Q: What does optB88-vdW//rev-vdW-DF2 give for the dissociation of adsorbed BN into adsorbed B and N on Si-terminated NbSi₂(101̄2) (remark: not checked against measurements; the surface itself rearranges)?
A: The reaction energy for separately adsorbed reactants and products is -0.15 eV.

Q: What does rev-vdW-DF2 give for CH₃CH₂OH* → CH₃CHOH* + H* on Mo(110) precovered with 10.7 F/nm² (1.12 nm² cell) (remark: not checked against measurements; the layer rearranges into a higher form than its reference, and a lower one may exist; the layer has a lower arrangement that the search missed)?
A: The reaction energy for separately adsorbed reactants and products is 0.24 eV.